r²SCAN predicts that Ba3In4O9 (space group R32) has a computed bandgap of 2.3 eV. HSE06 gives Rb2VCl3F (space group Immm) (+2.4% uniaxial strain along [001]) (remark: not the ground state) a volume per atom of 26 Å³ per atom. GGA-PBEsol predicts that ordered LiGaSe0.5Te1.5 (space group C2) has a static dielectric constant of 10. PET-MAD-S 1.6 (machine-learned potential) predicts that BaSrSeTe (space group R3m) has a volume per atom of 37 Å³ per atom. HSE06 gives GaNiIr2 (space group P4/mmm) an average DOS within approximately ±0.2 eV of the Fermi level of 0.513 states/eV per atom, a mean magnitude of the group velocity on the Fermi surface of 4.248 10⁵ m/s, a modulus of rigidity (Hill average) of 107.9 GPa, an E_VRH of 286.7 GPa, an elastic modulus C11 of 475.2 GPa and an elastic modulus C12 of 120.4 GPa. PET-MAD-S 1.6 (machine-learned potential) predicts that HfCu2P2 (space group P-3m1) (at p = 2 GPa) has a volume per atom of 15 Å³ per atom. r2SCAN+SOC gives Cu2PtAl3 (space group Cmmm) a computed bandgap of 0.0 eV. GGA-PBEsol gives Ba2BeN2 (space group I4/mmm) (remark: doubtful) a static dielectric constant of 45. r2SCAN+D3(BJ) predicts that Sr4BaN2Te2 (space group C2/m) has a volume per atom of 31 Å³ per atom. SCAN predicts that Ta3Ge4Si2 (space group C222) has an average DOS within approximately ±0.2 eV of the Fermi level of 0.335 states/eV per atom. GGA-PBEsol predicts that ZnCdMgTe2Se (space group C2) (remark: doubtful) has a static dielectric constant of 10. GGA-PBEsol predicts that SrZnCdF6 (space group P312) (-1% biaxial strain in the (0001) plane) has a strain energy of 0.768 meV atom⁻¹ and an avg. in-plane stress (+ = tension) of -0.804 GPa. LDA predicts that BaLaNi2P2 (space group P-3m1) (on the lattice of BaLaNi2As2) has an average DOS within approximately ±0.2 eV of the Fermi level of 0.489 states/eV per atom. r2SCAN+D3(BJ)-ATM gives strontium titanium oxide (SrTiO3) (space group R-3) a maximum zone-centre vibrational frequency of the computational cell of 706.3 cm^-1. r²SCAN predicts that Al6GaSb3As4 (space group C2/m) has a cell length a of 12.83 angstrom, a b-axis length of 3.793 angstrom, a lattice parameter c of 11.87 angstrom, a crystallographic density Dx of 5.161 g/cc, a ⟨dNN⟩ of 2.633 angstrom and a conventional-cell β of 93.03 °. GGA-PBEsol gives La3AsS2 (space group Immm) (remark: without LO-TO splitting) an ω_max(Γ) of 246 cm^-1.